Computed values

PET-OMat-S (machine-learned potential) predicts that Pb substituting for Ga in Co7Ga (Fm-3m) (1 in 4) has an energy of substitution of 2.58 eV.
DFT (LDA) gives orthorhombic HfSn2SiO8 (Immm) a directionally averaged hole effective mass (harmonic mean) of 1.601 m_0.
PET-OMAD-S (machine-learned potential) gives monoclinic Ga4Al2As3P3 (C2) a formation energy per atom of -0.40 eV per atom.
DFT-r2SCAN gives the (010) surface of Ti2NiAs (P21/m) (7.1 Å film) a mean nearest-neighbor separation of 2.371 Å, a height difference between the highest and lowest nuclei in the film of 5.781 Å and a shortest nearest-neighbor distance of 2.316 Å.